First-principles data

Compound	Case	Method	Remark	(+3/+2) charge transition level above the a-ZrO$_2$ VBM [eV]
V_O with added N near the a-ZrO$_2$/a-Al$_2$O$_3$ interface	within non-crystalline Al$_2$O$_3$, 0.1 Å from interface no. 1	HSE06 hybrid DFT	one site in one model; a metastable level; the glass itself may hold the carrier; this method missed its lab check	0.88